Compound  Theory  Remark  Result
Al₀.₅₂Si₀.₄₈O₁.₄₂N₀.₂₁ glass  hybrid DFT (HSE06)  a learned potential made the glass  theoretical E_gap (incl. tail states) 4.689 eV
Si₀.₆₂B₀.₃₈O₁.₁N₀.₄₇ glass  r2SCAN+rVV10  a learned potential made the glass; the cells have voids  harmonic c_V at 500 K 1.05 J/g·K; harmonic c_V at 600 K 1.13 J/g·K